{"formula": "orthorhombic In4Sb3Se", "sg": "Pmm2", "xc": "DFT-LDA", "density of states within about 0.2 eV of the Fermi level [states/eV per atom]": 0.445}
{"formula": "HgCN2", "sg": "P21/c", "case": "+1.5% biaxial strain in the (010) plane", "xc": "r2SCAN+rVV10", "remark": "without LO-TO splitting", "top optical phonon [cm-1]": 2107}
{"formula": "tetragonal WIr2Cu", "sg": "I4/mmm", "xc": "MACE-MPA-0 (machine-learned potential)", "shear modulus (Hill average) [GPa]": 126.8, "Young's modulus (Hill average) [GPa]": 334.3, "elastic constant C11 [GPa]": 439.8, "elastic constant C12 [GPa]": 252.4, "elastic constant C13 [GPa]": 245.2, "elastic constant C33 [GPa]": 398.4}
{"formula": "trigonal In5AlN5As", "sg": "P3m1", "xc": "PET-OMAD-S (machine-learned potential)", "elastic constant C44 [GPa]": 17.52, "Poisson's ratio (Hill average)": 0.388, "Vickers hardness (empirical estimate) [GPa]": 4.139, "longitudinal speed of sound in a polycrystal [km/s]": 4.853, "transverse speed of sound in a polycrystal [km/s]": 2.076, "elastic Debye temperature [K]": 275.9}
{"formula": "RbLiCdS2", "sg": "I-4m2", "xc": "DFT (PBEsol)", "static permittivity": 11}
{"formula": "Ti2H", "sg": "C2/m", "xc": "DFT (PBEsol)", "remark": "doubtful: it relaxed to a cell whose proportions differ from the given one's by over 8%", "resistivity times mean free path, ρλ (in the basal plane) [10⁻¹⁶ Ω m²]": 5.839, "resistivity times mean free path, ρλ (along c) [10⁻¹⁶ Ω m²]": 5.399}
{"formula": "tetragonal CrNi3Zn2", "sg": "P4/mmm", "xc": "hybrid DFT (HSE06)", "calculated band gap [eV]": 0.0}
{"formula": "TaNb2Pt3", "sg": "P4/mmm", "xc": "hybrid DFT (HSE06)", "remark": "doubtful: it includes the strain energy of another functional's geometry", "energy of formation [eV/atom]": -0.8}
{"formula": "rhombohedral Hf2AlN", "sg": "R-3m", "xc": "DFT (PBEsol)", "remark": "without LO-TO splitting", "top optical phonon [cm-1]": 549}
{"formula": "Mg3NBi", "sg": "Pm-3m", "xc": "AM05", "hole mass (harmonic mean over directions) [m_e]": 0.110}
{"formula": "Zr4Si3Ge5", "sg": "Cm", "xc": "DFT-LDA", "calculated band gap [eV]": 0.0}
{"formula": "Co10TiAl", "sg": "Imm2", "xc": "GAM", "remark": "doubtful", "volume [Å³/atom]": 12}